Computed values

formula & space group & case & theory & remark & result \\
\hline
Na5Li3 & Im-3m & Hf substituting for Na (next to 8 Na), 1 in 20 & OFR2 & doubtful: the cell isn't fully relaxed & density of states within about 0.4 eV of the Fermi energy 0.563 states/eV per atom \\
Ti3CN2 & P4/nmm & neutral N vacancy (site 2 of 2), 48-atom cell & DFT (PBEsol) & - & density of states within about 0.4 eV of the Fermi energy 0.328 states/eV per atom \\
ZrCo3B2 & P6/mmm & - & vdW-DF-cx & - & density of states within about 0.4 eV of the Fermi energy 0.547 states/eV per atom \\
TiVSi4 & C2/m & - & r²SCAN+D3(BJ) & - & density of states within about 0.4 eV of the Fermi energy 0.410 states/eV per atom \\
C1 N3 Nb2 W2 & No. 156 & Ti-for-Nb substitution (Ti$_\text{Nb}$) (site 1 of 4), x_Ti = 25% & AM05 & - & density of states within about 0.4 eV of the Fermi energy 0.245 states/eV per atom \\
ordered Mn$_{8}$Si$_{0.5}$Ge$_{0.5}$ & No. 12 & - & r²SCAN+rVV10 & - & density of states within about 0.4 eV of the Fermi energy 1.116 states/eV per atom; excess enthalpy over a mechanical mixture of I4/mmm Mn$_{8}$Si and I4/mmm Mn$_{8}$Ge 1.166 meV/atom \\
TiIrRhIn & I-4m2 & - & r²SCAN+rVV10 & - & density of states within about 0.4 eV of the Fermi energy 0.306 states/eV per atom \\
Hf1 Si2 Ta2 W1 & No. 42 & neutral Hf on the W site (Hf$_\text{W}$), simulation box of 36 atoms & DFT (PBEsol) & - & density of states within about 0.4 eV of the Fermi energy 0.592 states/eV per atom \\
Sc4As2SeS & P2/m & neutral Sc vacancy (next to 3 As, 2 S and 1 Se), 32-atom cell & BEEF-vdW & - & density of states within about 0.4 eV of the Fermi energy 0.337 states/eV per atom \\
Ba1 La1 Te2 & No. 160 & neutral Ba interstitial (Ba$_\text{i}$), simulation box of 28 atoms & HISS & - & density of states within about 0.4 eV of the Fermi energy 0.463 states/eV per atom \\
rock-salt niobium monocarbide & - & Fe-for-Nb substitution (Fe$_\text{Nb}$), on 1 of 27 sublattice sites & DFT (PBEsol) & - & density of states within about 0.4 eV of the Fermi energy 0.386 states/eV per atom; spin polarization near the Fermi level -3.66 % \\
Mg5Ta3N8 & R-3m & neutral N vacancy (next to 3 Mg and 3 Ta), 32-atom cell & SCAN+rVV10 & - & density of states within about 0.4 eV of the Fermi energy 0.182 states/eV per atom \\
As1 Ge1 La2 Ni2 & No. 187 & Ca-for-La substitution (Ca$_\text{La}$), on 1 of 8 sublattice sites & DFT (PBEsol) & - & density of states within about 0.4 eV of the Fermi energy 0.716 states/eV per atom \\
Co4 Sc1 Zn1 & No. 216 & neutral Co on the Zn site (Co$_\text{Zn}$), simulation box of 24 atoms & HSE12s & - & density of states within about 0.4 eV of the Fermi energy 0.334 states/eV per atom; spin polarization near the Fermi level 7.45 %; total magnetic moment per cell 28.17 μB; largest on-site spin moment 2.086 μB \\
Mg2Rh5CoB2 & P4/mbm & Li substituting for Mg, 1 in 8 & DFT (PBEsol) & - & density of states within about 0.4 eV of the Fermi energy 0.572 states/eV per atom; spin polarization near the Fermi level -32.47 %; total magnetic moment per cell 11 μB; largest on-site spin moment 2.032 μB \\
C7 Mo3 Nb2 W2 & No. 156 & Ag-for-Mo substitution (Ag$_\text{Mo}$) (site 2 of 3), x_Ag = 11.1% & r2SCAN meta-GGA & - & density of states within about 0.4 eV of the Fermi energy 0.358 states/eV per atom \\